Calculated properties

Crystal; Space group; Case; Theory; Remark; Result
NiAl; Pm-3m; free-standing 0.86 nm diameter [110] nanowire, 20 atoms per repeat, as Al10Ni10; RPBE on rescaled r2SCAN geometries; -; N(E_F) 0.656 states/(eV atom)
Si₂Ti; Cmcm; free-standing 0.55 nm diameter [001] nanowire, Ti₂Si₄ per period, 6 atoms in total; DFT (r2SCAN); magnetic here, unlike the bulk, perhaps spuriously; N(E_F) 0.512 states/(eV atom)
amorphous Cu65Si35; -; melt-quenched; r2SCAN on PBEsol geometries; a learned potential made the glass; DOS at the Fermi level 0.26 states/(eV atom)
AlRh; Pm3̄m; randomly placed Rh vacancies, 24% of Rh sites, equivalent to 11.8 per 100 total lattice sites; r2SCAN on PBEsol geometries; -; N(E_F) 0.25 states/(eV atom)